Calculated properties

Within r2SCAN+rVV10, MgAl<sub>2</sub>SiP<sub>4</sub> (#31) (temperature: 300, grain: 20) is found to have a lattice thermal conductivity in its best direction at 300 K by the Boltzmann equation in r2SCAN of 34.75 W/(m K), a mean lattice thermal conductivity with one isotope of each element at 300 K by the Boltzmann equation in r2SCAN of 35.01 W/(m K), a share of the heat-carrying phonons' scattering that is by four-phonon collisions at 300 K by the Boltzmann equation in r2SCAN of 6.8 %, a free path beyond which half of the heat is carried at 300 K by the Boltzmann equation in r2SCAN of 242.2 nm, a lattice thermal conductivity along a at 300 K by the Boltzmann equation in r2SCAN of 34.50 W/(m K) and a lattice thermal conductivity along b at 300 K by the Boltzmann equation in r2SCAN of 34.01 W/(m K).

Within DFT (r2SCAN), Zn<sub>3</sub>BeSe<sub>4</sub> (#160) (temperature: 300) is found to have a lattice thermal conductivity in its best direction at 300 K by the Boltzmann equation in r2SCAN of 16.10 W/(m K), a mean lattice thermal conductivity with one isotope of each element at 300 K by the Boltzmann equation in r2SCAN of 16.18 W/(m K), a share of the heat-carrying phonons' scattering that is by four-phonon collisions at 300 K by the Boltzmann equation in r2SCAN of 13.0 %, a free path beyond which half of the heat is carried at 300 K by the Boltzmann equation in r2SCAN of 195.1 nm, a lattice thermal conductivity along a at 300 K by the Boltzmann equation in r2SCAN of 16.10 W/(m K) and a lattice thermal conductivity along b at 300 K by the Boltzmann equation in r2SCAN of 16.10 W/(m K).

spinel MgCr<sub>2</sub>O<sub>4</sub> (temperature: 300) was studied in DFT (r2SCAN) (remark: without scattering by spins), where its lattice thermal conductivity in its best direction at 300 K by the Boltzmann equation in r2SCAN equals 54.88 W/(m K), its mean lattice thermal conductivity with one isotope of each element at 300 K by the Boltzmann equation in r2SCAN equals 55.87 W/(m K), its lattice thermal conductivity along a at 300 K by the Boltzmann equation in r2SCAN equals 54.88 W/(m K), its lattice thermal conductivity along b at 300 K by the Boltzmann equation in r2SCAN equals 54.88 W/(m K) and its lattice thermal conductivity along c at 300 K by the Boltzmann equation in r2SCAN equals 54.88 W/(m K).

Within r2SCAN+rVV10, Cs<sub>6</sub>TaVTe<sub>8</sub> (#31) (temperature: 300) is found to have a lattice thermal conductivity in its best direction at 300 K by the Boltzmann equation in r2SCAN of 0.19 W/(m K), a mean lattice thermal conductivity with one isotope of each element at 300 K by the Boltzmann equation in r2SCAN of 0.18 W/(m K), a share of the heat-carrying phonons' scattering that is by four-phonon collisions at 300 K by the Boltzmann equation in r2SCAN of 23.2 %, a free path beyond which half of the heat is carried at 300 K by the Boltzmann equation in r2SCAN of 3.3 nm, a lattice thermal conductivity along a at 300 K by the Boltzmann equation in r2SCAN of 0.19 W/(m K) and a lattice thermal conductivity along b at 300 K by the Boltzmann equation in r2SCAN of 0.16 W/(m K).

Within r2SCAN+rVV10, MgCd<sub>3</sub>Se<sub>4</sub> (#215) is found to have a lattice thermal conductivity in its best direction at 300 K by the Boltzmann equation in r2SCAN of 4.73 W/(m K).

InGaTe2 (R3m) (temperature: 300) was studied in r2SCAN+rVV10, where its lattice thermal conductivity in its best direction at 300 K by the Boltzmann equation in r2SCAN equals 10.48 W/(m K), its mean lattice thermal conductivity with one isotope of each element at 300 K by the Boltzmann equation in r2SCAN equals 7.56 W/(m K), its share of the heat-carrying phonons' scattering that is by four-phonon collisions at 300 K by the Boltzmann equation in r2SCAN equals 14.7 %, its free path beyond which half of the heat is carried at 300 K by the Boltzmann equation in r2SCAN equals 86.0 nm, its lattice thermal conductivity along a at 300 K by the Boltzmann equation in r2SCAN equals 10.48 W/(m K) and its lattice thermal conductivity along b at 300 K by the Boltzmann equation in r2SCAN equals 10.48 W/(m K).

Within r2SCAN+rVV10, In4AsP3 (P-43m) (temperature: 300) is found to have a lattice thermal conductivity in its best direction at 300 K by the Boltzmann equation in r2SCAN of 41.24 W/(m K), a mean lattice thermal conductivity with one isotope of each element at 300 K by the Boltzmann equation in r2SCAN of 41.40 W/(m K), a share of the heat-carrying phonons' scattering that is by four-phonon collisions at 300 K by the Boltzmann equation in r2SCAN of 29.0 %, a free path beyond which half of the heat is carried at 300 K by the Boltzmann equation in r2SCAN of 747.6 nm, a lattice thermal conductivity along a at 300 K by the Boltzmann equation in r2SCAN of 41.24 W/(m K) and a lattice thermal conductivity along b at 300 K by the Boltzmann equation in r2SCAN of 41.24 W/(m K).

Lu<sub>6</sub>WO<sub>12</sub> (#148) was studied in DFT (r2SCAN), where its lattice thermal conductivity in its best direction at 300 K by the Boltzmann equation in r2SCAN equals 4.86 W/(m K).